DFT results

| Formula | Symmetry | Theory | Result |
|---|---|---|---|
| SrScHfPt2 | I-4m2 | r2SCAN meta-GGA | average Sr Bader charge 1.36 e; average Sc Bader charge 1.51 e; average Hf Bader charge 1.43 e; average Pt Bader charge -2.15 e |
| RbLi2ScCl6 | R-3 | r2SCAN+rVV10 | E above hull 23 meV per atom; E$_{coh}$ 3.95 eV/atom; density 2.21 g cm⁻³ |
| LaNiAl$_6$ | P4/mmm | r2SCAN meta-GGA | CIE L* 80; color coordinate a* 1; b* (CIELAB color) -2; chroma C* 2 |
| Ti$_2$FeCo$_3$ | R$\bar{3}$m | r2SCAN meta-GGA | ΔH$_f$ -0.24 eV/atom |